Simulation summary

## gallium monosulfide, two-dimensional structure
r2SCAN results
theoretical widest gap in the density of states around EF: 2.795 eV
theoretical highest occupied to lowest unoccupied eigenvalue gap: 2.795 eV

## ordered Ge0.5Si2.5N4 in No. 6, In dopant on a Si site (site 4 of 5), substitution level 1/10
HSE06 results
theoretical widest gap in the density of states around EF: 4.457 eV
theoretical highest occupied to lowest unoccupied eigenvalue gap: 0.000 eV

## yttrium indium gallium nitride YInGa2N4 in No. 82
AM05 results
theoretical widest gap in the density of states around EF: 1.330 eV
theoretical highest occupied to lowest unoccupied eigenvalue gap: 1.330 eV

## InGaAl2N4 in Cm
PBE results
theoretical widest gap in the density of states around EF: 1.756 eV
theoretical highest occupied to lowest unoccupied eigenvalue gap: 1.756 eV

## hafnium tin oxide HfSn3O8 in No. 10
PBE results
theoretical widest gap in the density of states around EF: 1.342 eV
theoretical highest occupied to lowest unoccupied eigenvalue gap: 1.342 eV

## InGa5N6 in P1
r2SCAN results
theoretical widest gap in the density of states around EF: 1.589 eV
theoretical highest occupied to lowest unoccupied eigenvalue gap: 1.589 eV

## ordered Sn0.5Si0.5O2 in No. 113, Nb dopant on a Sn site, substitution level 1/4
PBE results
theoretical widest gap in the density of states around EF: 1.793 eV
theoretical highest occupied to lowest unoccupied eigenvalue gap: 0.352 eV

## indium gallium phosphide In5GaP6 in No. 156, neutral interstitial Ga, cell size N_atoms = 36
revPBE results
theoretical widest gap in the density of states around EF: 0.336 eV
theoretical highest occupied to lowest unoccupied eigenvalue gap: 0.000 eV